Within DFT-r2SCAN, Ag2Sc2TiS6 (P-31m) is found to have a silver 4d occupation number per atom of 9.8, a VBM-referenced center of mass of the occupied Ag 4d partial DOS of -3.43 eV, a scandium 3d occupation number per atom of 1.7, a titanium 3d occupation number per atom of 2.6, a VBM-referenced center of mass of the occupied Ti 3d partial DOS of -3.06 eV and a sulfur 3p occupation number per atom of 4.8.

Within DFT-r2SCAN, Sr6NiPt (P-31c, trigonal) is found to have a density of states at the Fermi level with spin-orbit coupling of 0.65 per eV per atom.

CuGaSeS (Cc, monoclinic) was studied in DFT-r2SCAN, where its bulk modulus K equals 77 GPa.

Within DFT-r2SCAN, ScTi2Pd9 (P4/mmm, tetragonal) is found to have a CIELAB lightness of 83, an a* (CIELAB colour) of 4, a b* value of 3 and a CIE 1976 a,b chroma of 5.

Sr2BiF2 (I4/mmm) was studied in DFT-r2SCAN, where its imaginary part of the interband dielectric function at 3 eV equals 0.07 and its imaginary part of the interband dielectric function at 5 eV equals 7.6.

Cu6TiGeSe8 (F-43m, cubic) was studied in DFT-r2SCAN, where its Bader volume averaged over Cu sites equals 14.7 Å³, its Bader volume averaged over Ti sites equals 11.5 Å³, its Bader volume averaged over Ge sites equals 16.9 Å³ and its Bader volume averaged over Se sites equals 28.0 Å³.

NbAuBi (I4/mmm, tetragonal) was studied in DFT-r2SCAN (remark: metallic, and in good metals electrons carry most of the heat), where its Pugh's ratio B/G equals 3.16, its longitudinal sound velocity equals 3.12 km/s, its shear wave velocity equals 1.47 km/s, its Debye velocity equals 1.66 km/s, its Debye temperature (ΘD) equals 176 K and its minimum lattice thermal conductivity equals 0.43 W/mK.

Re4Si7 (Cm, monoclinic) was studied in DFT-r2SCAN, where its energy above the convex hull equals 71 meV/atom, its cohesive energy equals 6.06 eV atom⁻¹, its density equals 10.38 g/cm^3 and its E_form (SOC) equals -0.315 eV atom⁻¹.

Mo2CoPt8 (C2/m) was studied in DFT-r2SCAN, where its size of the spin moment per cobalt atom with spin-orbit interaction included equals 2.18 Bohr magnetons and its spin contribution to the total magnetic moment with SOC equals 2.29 μB per formula unit.

SrPtP2 (P2/m, monoclinic) was studied in DFT-r2SCAN, where its imaginary part of the interband dielectric function at 3 eV equals 11 and its imaginary part of the interband dielectric function at 5 eV equals 7.0.

Within r2SCAN+rVV10, ordered Mg0.5Zn0.5Te (Pna21, orthorhombic) is found to have an energy above the convex hull of 17 meV/atom, a cohesive energy of 2.89 eV atom⁻¹, a density of 4.66 g/cm^3 and an E_form (SOC) of -0.755 eV atom⁻¹.

Within r2SCAN+U+rVV10, CsIn2TiCl6 (C2/m, monoclinic) is found to have a V/N of 31.5 A^3/atom.